| Compound | Space group | Method | Formation energy [eV per atom] |
|---|---|---|---|
| Br6 Cu1 In1 Rb2 | I4/m | HSEsol | -1.24 |
| Co2OsPd2 | P4/mmm | r2SCAN | 0.13 |